DFT results

We ran rev-vdW-DF2 on HfHNF adsorbed on the Hf/N-terminated HfN(100) surface and found that its d(Hf–H) in the adsorbate is 2.00 angstrom and its d(Hf–N) in the adsorbate is 1.86 angstrom.